| Compound | Space group | Case | Method | Remark | Result | lab value |
|---|---|---|---|---|---|---|
| (110) TaMnAl surface | Cmcm, orthorhombic | - | r²SCAN | - | surface formation energy 2.33 J m-2 | - |
| Sr4ZnO5 | C2/m, monoclinic | - | r²SCAN | - | E_f -2.69 eV atom⁻¹ | - |
| MgAl2Se4 | Fd-3m | - | HSE06 | - | computed minimum direct energy gap 2.65 eV | - |
| Ni3IrSb8 | P2/m, monoclinic | - | r²SCAN | - | magnetic moment per atom 0.00 μB per atom | - |
| CoRu2S6 | Pca2_1, orthorhombic | - | r2SCAN+rVV10 | - | volume per atom 14.5 Å³ per atom | - |
| BeWO3 | P2_1/c, monoclinic | - | r²SCAN | - | magnetic moment per atom 0.00 μB per atom | - |
| Ca3NbO5 | P-1, triclinic | - | r²SCAN | - | E_f -3.04 eV atom⁻¹ | - |
| Pb4Ni4O13 | F-43m, cubic | - | r²SCAN | - | volume per atom 11.3 Å³ per atom | - |
| PtAu2MoO6 | C2/c | - | r²SCAN | - | ρ_calc 8.39 g/cm^3; energy relative to the most stable decomposition products 98 meV per atom; E_coh 4.46 eV atom⁻¹ | - |
| Ag(BF4)F | P4/n | - | r²SCAN | - | compression modulus 36 GPa | - |
| Mn13Si11N24 | P-4, tetragonal | - | r²SCAN | - | compression modulus 189 GPa | - |
| Ni(BF4)F2 | P-1, triclinic | - | r2SCAN+U | - | magnetic moment per atom 0.00 μB per atom | - |
| CsFeMoO5 | Pnna, orthorhombic | - | r²SCAN | - | E_f -2.03 eV atom⁻¹ | - |
| Cs2FeVS4 | F222, orthorhombic | - | HSE06 | - | computed minimum direct energy gap 1.42 eV | - |
| BeAl2GeN4 | Pc, monoclinic | - | G0W0@r2SCAN (with r2SCAN's spin-orbit coupling added) | - | minimum vertical band gap from one-shot GW with spin-orbit coupling 5.93 eV; computed difference between the direct and fundamental band gaps (G0W0+SOC) 0.00 eV | - |
| Hg2OS | P1, triclinic | - | r2SCAN+rVV10 | - | E_f -0.55 eV atom⁻¹ | - |
| Zn2FeScO5 | Pm | - | r2SCAN+U | - | E_f -2.31 eV atom⁻¹ | - |
| Li2NiMn2AlO8 | P2_1, monoclinic | - | r2SCAN+U | - | volume per atom 9.4 Å³ per atom | - |
| NiScSe | P-3m1, trigonal | - | r2SCAN+rVV10 | - | ρ_calc 4.91 g/cm^3; energy relative to the most stable decomposition products 353 meV per atom; E_coh 4.88 eV atom⁻¹; N(E_F) 0.42 per eV per atom | - |
| CoO | P42/mmc | - | r2SCAN+U | - | ρ_calc 5.33 g/cm^3; energy relative to the most stable decomposition products 207 meV per atom | CoO (Fm-3m): density = 6.438 g/cm³ (298 K) |
| Cr2Mn | P-3m1 | (11-20) surface | r2SCAN+rVV10 | - | E_vac − E_F 4.76 eV | - |
| AgPdNbO4 | I4/mmm, tetragonal | - | r²SCAN | - | E_f -1.31 eV atom⁻¹ | - |
| Ba2SnGeO6 | R-3m, rhombohedral | - | r²SCAN | - | ρ_calc 6.95 g/cm^3; energy relative to the most stable decomposition products 39 meV per atom; E_coh 5.27 eV atom⁻¹ | - |
| Mo3Al4B2 | P2/c, monoclinic | - | r²SCAN | - | volume per atom 12.8 Å³ per atom | - |
| Fe4Pt2CuGa | I4/mmm | - | r²SCAN | - | compression modulus 187 GPa | - |
| Ag2TiSnO6 | P2/m | - | r2SCAN+rVV10 | - | ρ_calc 6.43 g/cm^3; energy relative to the most stable decomposition products 31 meV per atom; E_coh 4.83 eV atom⁻¹; N(E_F) 0.21 per eV per atom | - |
| LaMnAlO4 | Pca2_1, orthorhombic | - | r2SCAN+U | - | magnetic moment per atom 0.00 μB per atom | - |
| Ag2Nb2S5 | Pnma, orthorhombic | - | r2SCAN+rVV10 | - | volume per atom 20.1 Å³ per atom | - |
| full-Heusler Co2FeGa | - | - | r²SCAN | - | shear modulus G 105 GPa; elastic modulus 269 GPa | - |
| Ba3Ge2 | R-3, rhombohedral | - | r²SCAN | the magnetic order is undecided | highest magnetic moment on any atom 0.02 μ_B; μ_0M_s 0.02 T; absolute DOS spin polarization at E_F 1 % | - |
| ScIrSi | Pnma, orthorhombic | - | r²SCAN | - | ρ_calc 9.23 g/cm^3; energy relative to the most stable decomposition products -116 meV per atom; E_coh 6.50 eV atom⁻¹; N(E_F) 0.26 per eV per atom | - |
| Sn2GeO6 | P321, trigonal | - | r2SCAN+rVV10 | - | ρ_calc 6.87 g/cm^3; energy relative to the most stable decomposition products 9 meV per atom; E_coh 5.05 eV atom⁻¹ | - |